First-principles data

crystal  symmetry  method  remark  magnetic moment [μB/atom]
Ag16Mg7SnGe8Se32  P1, No. 1  HSEsol  -  0.00
Ca4Ni11FeO16  P1, No. 1  r2SCAN+U  -  0.00
Cu3In(BO3)2  R-3, No. 148  r²SCAN  -  0.00
Sc3InZr2N6  P-3m1, No. 164  r²SCAN  -  0.00
BiRh2Te3  Pc, No. 7  r²SCAN  -  0.00
ZnB6N6  Cm  r²SCAN  -  0.00
gruzdevite (Cu6Hg3Sb4S12)  -  HSE06  -  0.00
CsTi2As2O  Amm2, No. 38  r²SCAN  the magnetic order is undecided  0.09